{"compound": "complexation equilibrium [FeF(H2O)5]²⁺ + F⁻ ⇌ [FeF2(H2O)4]⁺ + H2O in water", "method": "LC-ωPBE-D3(BJ)/SMD//B3LYP-D4 with no outer waters", "remark": "the same calculation in ωB97M-V/SMD missed its lab check; the method's mean absolute error on like measurements is 8.8 log units", "decadic logarithm of the complexation constant at 25 °C": 22.0}